First-principles data

Q: What does MS-PBEl give for the (001) surface plane of Si3C (space group Cmcm) (5.0 Å thick layer) (remark: doubtful: it includes the strain energy of another functional's geometry)?
A: The surface energy is 1.57 J/m².

Task: estimate the PBEsol+D3(BJ) result for the (11-20) surface plane of Zn4SSe3 (space group P3m1) (7.9 Å thick layer) (remark: doubtful: it includes the strain energy of another functional's geometry).
Answer: surface energy 0.67 J/m²

Q: What does r²SCAN give for the (001) surface plane of TlPO3 (space group P2_1/c) (18.1 Å thick layer)?
A: The surface energy is 0.17 J/m².

Q: What does MACE-MPA-0 (machine-learned potential) give for the (101) surface plane of MoSi2-type PdTi2 (space group I4/mmm) (11.8 Å thick layer)?
A: The surface energy is 1.97 J/m².